Simulation summary

compound	space group	case	method	remark	result
amorphous In-Ga-Zn oxide (In:Ga:Zn = 5:1:3)	-	In atom (bonded to 6 O; 2.68 Å from the defect) at interstitial H (charge +1; as a hydroxyl; nearest metals In at 2.5 Å, In at 2.6 Å, In at 2.7 Å, In at 2.7 Å and In at 3.0 Å)	r²SCAN	not checked against measurements; a learned potential made the glass; without the cell's charged background, about 0.2 eV higher per unit of positive charge; with the core hole its sign may differ	initial-state In 1s binding energy relative to the average for indium in the defect-free film 0.42 eV; initial-state In 1s core-level binding energy shift relative to the same atom in the defect-free structure 0.28 eV
lithium metatantalate (LiTaO₃)	#161	LiNbO₃-type crystal, [0001] compressive loading, cell otherwise free to relax	GGA-PBEsol	-	σ_true (compression positive) at compressive strain ε = 12% 26.5 GPa
gas-phase dissociative ionization e⁻ + GeH2(tBu) → GeH(tBu) + H⁺ + 2 e⁻	-	-	ωB97M-V//ωB97X-D3(BJ)	not checked against measurements	thermodynamic threshold (T = 0 K) 15.81 eV
cyclo[CH(SiI₂)CHCHCHCH](ads) → cyclo[CH(SiI)CHCHCHCH](ads) + I(ads) over Si-terminated NiSi₂ (111)	-	-	harmonic transition-state theory on optB88-vdW//rev-vdW-DF2	the same calculation in rev-vdW-DF2 missed its lab check on barriers	decadic logarithm of the forward rate coefficient in s⁻¹ at 200 °C 7.2; decadic logarithm of the forward rate coefficient in s⁻¹ at 300 °C 8.2; decadic logarithm of the forward rate coefficient in s⁻¹ at 400 °C 8.9; base-10 logarithm of the per-site reverse rate constant in s⁻¹ at 300 °C and unit coverages 7.8
breaking of the Si-N bond by HF₂⁻(aq) in SiN_x modeled as the cluster Si(NH₂)₂F-NHSiH₃	-	1 further explicit water, etchant at 1 mol/L, associative path	ωB97M-V/SMD//B3LYP-D4	this method missed its lab check; probably overstates the barrier, as another protonated group would leave first; with so few waters the separated reactants lie too high, so the etchant seems too reactive; ωB97M-V's Si-N barriers are far below those from measured etch rates	gas-phase electronic component of the free-energy barrier at 25 °C 38.7 kJ/mol; implicit solvation term in ΔG‡ (25 °C) 13.2 kJ/mol; contribution of the zero-point energy change to the free energy of activation at 25 °C -8.2 kJ/mol; thermal enthalpy contribution to ΔG‡ at 25 °C -3.2 kJ/mol; -TΔS term in the Gibbs free energy barrier at 25 °C 7.3 kJ/mol
wurtzite AlN	P63mc	C on N's site, charge +2, spin 1/2, about Cs symmetry, nucleus: Al with 3 N at 1.81 Å and 1 C at 2.00 Å, 2.0 Å from the atom with the most spin	DD-PBE0 on HSE06 geometries	this charge is never the stable one; the ground state is unsure	²⁷Al C_Q 18.6 MHz; net unpaired spin inside the atomic Voronoi polyhedron -0.002 electrons
zinc-blende gallium(III) arsenide	#216	Bi-for-As substitution	r²SCAN	-	Q_Bader(Bi), q = 0 -0.38 e
the reaction CH2C(NH2)NH2* → CH2C(NH)NH2* + H* on Ni/Si-terminated NiSi(111)	-	-	rev-vdW-DF2	this method missed its lab check; the surface itself rearranges	activation energy from the adsorbed reactant 0.72 eV; transition-state energy relative to the gas-phase reactant -1.50 eV
gas-phase reaction SiMe3(OMe) + H2O → SiMe3(OH) + MeOH	-	-	transition-state theory on ωB97M(2)//PBE0-D3(BJ)	not checked against measurements; the barrier from the reactants' complex may be much higher	lg(k′/s⁻¹) at 200 °C and 100 Pa coreactant partial pressure, pseudo-first-order -12.2; lg(k′/s⁻¹) at 300 °C and 100 Pa coreactant partial pressure, pseudo-first-order -9.7; lg(k′/s⁻¹) at 400 °C and 100 Pa coreactant partial pressure, pseudo-first-order -8.0
the aqueous cleavage of the Si-H bond of Si(OH)3-H by F⁻	-	3 further explicit waters, etchant at 1 mol/L, associative path	DLPNO-CCSD(T)/CBS//B3LYP-D4 plus ωB97M-V/SMD solvation	this method missed its lab check; the change with temperature is unreliable	decadic logarithm of the Eyring–Polanyi rate per bond in s⁻¹ at 80 °C with etchant at 1 mol dm⁻³ -0.8
Ta(NH)Br₂* on the N-terminated ε-TaN(101̄1) surface	-	-	rev-vdW-DF2	-	net Bader charge of the adsorbate -0.58 e; work function change upon adsorption at one adsorbate per 1.12 nm² -0.07 eV; top harmonic vibrational frequency of the adsorbed species 3291 cm-1
formation of cyclo[C(CH₂CH₃)CH₂CH₂CH₂CH₂CH]* and H* from cyclo[C(CH₂CH₃)CH₂CH₂CH₂CH₂CH₂]* on the Ru(101̄1) facet	-	-	harmonic transition-state theory on optB88-vdW//rev-vdW-DF2	the same calculation in rev-vdW-DF2 missed its lab check on barriers	decadic logarithm of the forward rate coefficient in s⁻¹ at 200 °C 12.6; decadic logarithm of the forward rate coefficient in s⁻¹ at 300 °C 12.7; decadic logarithm of the forward rate coefficient in s⁻¹ at 400 °C 12.8; base-10 logarithm of the per-site reverse rate constant in s⁻¹ at 300 °C and unit coverages 6.6
Co	P63/mmc	interstitial B, ferromagnetic, most stable site, B next to 6 Co, B taken from α-rhombohedral B	r²SCAN on rescaled RPBE geometries	the same calculation in RPBE missed its lab check on heats of solution; this functional tends to overestimate metals' moments	heat of solution without zero-point correction 0.91 eV
the reaction SiBr2CH3* → CH3* + SiBr2* on Si-terminated tetragonal MoSi2(112)	-	-	harmonic transition-state theory on r²SCAN+rVV10//rev-vdW-DF2	the same calculation in rev-vdW-DF2 missed its lab check on barriers	decadic logarithm of the forward rate coefficient in s⁻¹ at 200 °C -6.7; decadic logarithm of the forward rate coefficient in s⁻¹ at 300 °C -3.3; decadic logarithm of the forward rate coefficient in s⁻¹ at 400 °C -0.9; base-10 logarithm of the per-site reverse rate constant in s⁻¹ at 300 °C and unit coverages -5.3
cobalt disilicide (CoSi₂)	#225	Cu-for-Si substitution	GGA-PBEsol	not checked against measurements	defect formation energy relative to the lowest-energy Cu site at the Co-rich limit where a native defect becomes spontaneous 0.97 eV; defect formation energy relative to the lowest-energy Cu site at the Si-rich limit where a native defect becomes spontaneous 2.25 eV; E_f − E_f,min for Cu sites at mid-range chemical potentials 1.61 eV
wurtzite GaN	P63mc	Si on N's site, charge -1, no free-carrier scattering, 1e20 defects/cm³	HSE06 (partly with r²SCAN force constants) + T-matrix and Boltzmann transport	the same calculation in r2SCAN missed its lab check on dopants that give free carriers; the defect's scattering is probably a little low; the change in the bonds probably reaches beyond the atoms calculated	average defect scattering rate of 1 THz phonons from the force-constant difference alone 0.084 ns⁻¹; average defect scattering rate of 1.5 THz phonons from the force-constant difference alone 0.45 ns⁻¹; average defect scattering rate of 2 THz phonons from the force-constant difference alone 1.6 ns⁻¹; average defect scattering rate of 3 THz phonons from the force-constant difference alone 13 ns⁻¹; average defect scattering rate of 4 THz phonons from the force-constant difference alone 95 ns⁻¹; average defect scattering rate of 6 THz phonons from the force-constant difference alone 72 ns⁻¹
monoclinic gallia	-	Ga self-interstitial paired with an In-for-Ga substitution, +1 charge state, on the gallium site with 6 oxygen neighbors between 1.94 and 2.07 Å	r²SCAN	such values missed their lab check, which had only other elements	initial-state Ga 2p BE shift vs. pristine bulk (one atom at 1.4 Å from the defect center, lower-valued of 2 distinct environments there) 0.25 eV; initial-state Ga 2p core-level binding energy shift relative to the pristine crystal for an atom 1.4 Å from the defect center (higher value of 2 inequivalent site types at that distance) 0.34 eV; ΔE_B(Ga 2p) w.r.t. perfect bulk (initial-state approx., 1 atom, 3.4 Å from defect center) 0.49 eV; ΔE_B(Ga 2p) w.r.t. perfect bulk (initial-state approx., 1 atom, 3.7 Å from defect center) 0.49 eV; ΔE_B(Ga 2p) w.r.t. perfect bulk (initial-state approx., 1 atom, 4.0 Å from defect center) 0.52 eV; ΔE_B(Ga 2p) w.r.t. perfect bulk (initial-state approx., 1 atom, 4.9 Å from defect center) 0.52 eV
H-doped Rh Σ5 (310)[001] symmetric tilt grain boundary (fcc)	-	Γ = 1/0.91 atoms/nm²	r²SCAN	only its sign was checked against measurements	Δ(2γ_int) per solute atom in the Rice-Wang model, solute at its most stable site on either fracture surface (negative = embrittling) -0.55 eV; change in work of separation per unit area (solute at its most stable site on either fracture surface) -0.10 J/m2
hafnium zirconate (HfZrO₄)	#7	Zr vacancy defect paired with an O vacancy defect, polar orthorhombic phase, Hf and Zr in alternate (001) planes, charge -3, spin 1/2, on the O site with 1 Hf and 2 Zr at a mean 2.11 Å, about C1 symmetry, nucleus: O with 1 Zr at 1.92 Å and 1 Hf at 2.00 Å, 4.85 Å from the atom with the most spin	PBEsol on HSE06 geometries	-	¹⁷O isotropic hyperfine coupling constant -8.69 MHz; A_dip(¹⁷O) (A∥ = A_iso + 2A_dip) -1.13 MHz; oxygen-17 quadrupole coupling constant (QCC) -0.86 MHz; net unpaired spin inside the atomic Voronoi polyhedron 0.033 electrons
the reaction Al(CH3)2BrCl* → Al(CH3)2Br* + Cl* on Al-terminated Al3Ta(110)	-	-	RPBE//rev-vdW-DF2	an earlier saddle may be higher	activation energy from the adsorbed reactant 0.73 eV
B- and P-doped silica glass with B:P:Si = 3:2:14 (simulated as Si₂₈B₆P₄O₇₅)	-	reaction B-O + HF → B-F + H-O of one molecule with one B-O bond, for one 1.36 Å bond taken as typical, with O (linking 1 B and 1 Si at 124°) displaced from the attacked B (3-fold coordinated by O)	r²SCAN on r²SCAN+rVV10 geometries	barely checked against measurements; the glass is a bond-switching model; probably about 0.2 eV too low, to judge by coupled cluster on molecules; the attacked bond doesn't fully break	reaction barrier measured from the free molecule and the empty glass 0.95 eV; E_act with respect to the molecule's most favorable state next to the bond 1.27 eV
adsorbate-free monoclinic WO₃(001) surface	-	ordered monolayer of the thiol C6H5F9S (R-SH → RS* + H*, R = 1H,1H,2H,2H-perfluorohexyl, H* on a surface anion), surface density 1.84 molecules per nm², 1 in each cell	rev-vdW-DF2	this kind of calculation missed its lab check; such changes were mostly too negative; protons moved, so the layer isn't quite the equation's product	vacuum level shift ΔE_vac on coating, excluding band bending -0.46 eV
Pt2Al3	P-3m1	jump of one host Al atom into a neighboring Al vacancy, 2.87 Å jump with fractional vector 0.33, 0.67, -0.29, from the 2d Al site to an equivalent one	RPBE + a wind-force scattering model	the same calculation in r2SCAN missed its lab check; its sign is often wrong in transition metals	electromigration wind-force coefficient K, Z*_wind × ρ, with j parallel to the jump vector (negative = force in the direction of electron flow) -75 μΩ·cm
gaseous AlMe2(OSiH3)⁺	-	doublet, cation of: dimethyl(siloxo)aluminium	ωB97X-D3(BJ)	-	highest Hirshfeld spin population on one methyl ligand 0.69; Hirshfeld spin population on the siloxo ligand 0.03
unsupported 6-cation-layer HfO₂ (100) slab cleaved from the antipolar Pbca phase	-	Miller indices referred to a 10.0 × 5.2 × 5.0 Å cell, 2 HF adsorbed per 26 Å² surface cell on each side	r²SCAN+rVV10	not checked against measurements	cation layer 1–2 spacing (surface layer = 1, avg. of both sides) 2.299 angstrom; cation layer 2–3 spacing (surface layer = 1, avg. of both sides) 2.688 angstrom; cation layer 3–4 spacing (surface layer = 1, avg. of both sides) 2.302 angstrom
the aqueous cleavage of the Si-H bond of SiH(GeH3)2-H (a cluster model of SiGe) by F⁻	-	3 further explicit waters, etchant at 1 mol/L, associative path	B3LYP-D4/C-PCM	this method missed its lab check	Gibbs free energy increase at 25 °C between the two points that define the ωB97M-V barrier 129.8 kJ/mol
a-InGaZnO₄ (cooling rate 270 K/ps)	-	Zn atom (bonded to 4 O at 1.90 to 2.31 Å), defect-free quenched configuration #8	r²SCAN with semicore states	such values missed their lab check; a learned potential made the glass	zinc-67 quadrupolar coupling C_Q -35.4 MHz
MoO₃(C₆H₅O)(OH)²⁻ (aq)	-	trigonal bipyramidal, singlet, ligand bound by 1 phenolic O; ligand, in any protonation state: phenolate	B3LYP-D4/C-PCM with no outer waters	-	largest harmonic wavenumber 3791 cm-1
bare α-quartz SiO2(0001), closed by siloxane bridges	-	etch step (*O)4Si + HF(g) + HF(g) → (*O)3SiF + *OH + HF(g) (HF breaking the Si-O back bond, with a second HF as the proton's relay), 1.44 nm² supercell	rev-vdW-DF2//r²SCAN+rVV10	r2SCAN+rVV10 missed its lab check on barriers; a higher saddle may lie on the way; a lower path may exist	forward barrier from the adsorbed state 3.02 eV; relative TS energy (separated reactants = 0) 2.40 eV; energy barrier for the back reaction from the adsorbed product complex 3.09 eV
diamond cubic Si	Fd-3m	Sn on Si's site next to interstitial N, charge +1, atom: Si with 1 N at 1.75 Å, 3 Si at 2.32 to 2.59 Å and 1 Sn at 2.71 Å, 1.8 Å from the defect	PBEsol ΔSCF on r²SCAN geometries	such values missed their lab check; one k-point can split like atoms by about 0.3 eV; the frozen core may make Si's shifts 10 to 20% too large	Si 2p BE shift vs. pristine crystal 1.06 eV
wurtzite GaN with 50% Sc on the cation sublattice	-	(0001) film, equibiaxial strain +3%, one SQS realization (Ga₂₄Sc₂₄N₄₈), single polarization domain	GGA-PBEsol	the same calculation in r2SCAN+rVV10 missed its lab check	out-of-plane d33,f of a substrate-clamped film 38.75 pm/V
amorphous In-Zn oxide (In:Zn = 5:1)	-	O atom (bonded to 3 In and 1 Zn; 3.58 Å from the defect) at interstitial H (charge -1; as a hydroxyl; nearest metals Zn at 2.5 Å, In at 2.6 Å, In at 2.8 Å, In at 2.9 Å and In at 2.9 Å)	r²SCAN	not checked against measurements; a learned potential made the glass; it may ionize in a larger cell; metals trap two of the electrons, and in HSE06 such forms are almost never as stable as charge +1; includes a lasting rearrangement of the glass; without the cell's charged background, about 0.2 eV higher per unit of positive charge; with the core hole its sign may differ	initial-state O 1s binding energy relative to the average for oxygen in the defect-free film -0.07 eV; initial-state O 1s core-level binding energy shift relative to the same atom in the defect-free structure -0.25 eV